Computed values

Q: What does MACE-MPA-0 (machine-learned potential) give for ordered MgSnS1.5Se0.5 (space group No. 6) (remark: without LO-TO splitting)?
A: The highest Γ-point phonon frequency is 240 1/cm.

Task: estimate the GGA-PBEsol result for PbSnSeTe (space group R3m) (-1.2% biaxial strain in the (0001) plane).
Answer: volume per atom 29.4 Å^3/atom

Q: What does PBE+D3 give for CsCl-type LiAu (space group Pm-3m)?
A: The electronic DOS in a window of about ±0.2 eV centered on the Fermi energy is 0.265 states/eV per atom.

Task: estimate the GGA-PBE result for RuNiAl2 (space group No. 225).
Answer: volumetric mass density 6.921 g cm⁻³, average nearest-neighbor distance 2.554 Å, unit-cell parameter a 5.898 Å and average distance from the Ni site to its 8 nearest neighbors 2.554 Å

Q: What does HSE06@PBE give for HfSnO4 (space group No. 65) (+3% uniaxial deformation along [100])?
A: The calculated direct band gap is 3.700 eV.

Q: What does r2SCAN meta-GGA give for BaTiO3 (space group I4/m) (+2% biaxial strain in the (001) plane, other dimensions held)?
A: The average nearest-neighbor distance is 1.985 Å, the smallest first-neighbour distance of oxygen is 1.814 Å and the distance from oxygen to the furthest atom in its first coordination sphere is 1.989 Å.

Q: What does HSE06 hybrid DFT give for silicon carbide (space group No. 160)?
A: The calculated Eg is 1.21 eV.
Measurements on SiC (6H) find a band gap of 3.03 eV (indirect; same value listed for 0 K and room temperature).

Task: estimate the SevenNet-l3i5 (machine-learned potential) result for PbSbS2Br (space group No. 12) (-1% uniaxial deformation along [100]).
Answer: volume per atom 29.5 Å^3/atom

Task: estimate the HSE06@PBE result for zinc-blende ZnS (-0.8% uniaxial deformation along [110]).
Answer: calculated Eg 3.12 eV
Measurements on unstrained ZnS (zincblende, F-43m) find a band gap of 3.7 eV (300 K).

Q: What does PET-OMat-S (machine-learned potential) give for GeSi2N4 (space group No. 6) (biaxially strained by +2.4% in the (001) plane, cell otherwise fixed)?
A: The E_strain is 19.20 meV atom⁻¹ and the average of the two in-plane principal stresses (tension taken as positive) is 10.82 GPa.

Q: What does rVV10 give for SnMoS2Se2 (space group P3m1) (-0.75% biaxial strain in the (0001) plane)?
A: The electronic DOS in a window of about ±0.4 eV centered on the Fermi energy is 0.274 states/eV per atom, the E_strain is 0.991 meV atom⁻¹ and the average of the two in-plane principal stresses (tension taken as positive) is -0.793 GPa.

Task: estimate the GGA-PBEsol result for NbMnB2 (space group Amm2).
Answer: volume per atom 9.8 Å^3/atom